Computed values

Compound & Case & Functional & Remark & C_Q(¹¹⁵In) [MHz] \\
\hline
amorphous InGaZnO4 of low density (5.53 g/cm³) & In atom (bonded to 5 O; 3.37 Å from the defect) at an O vacancy holding one H (charge +1; as H on metal; the missing O was bonded to 1 In and 2 Ga; nearest metals Ga at 1.8 Å, Ga at 1.8 Å, In at 2.2 Å, Zn at 3.4 Å and In at 3.4 Å) & LAK on r2SCAN geometries & such values missed their lab check, which had only other elements; a learned potential made the glass & 283 \\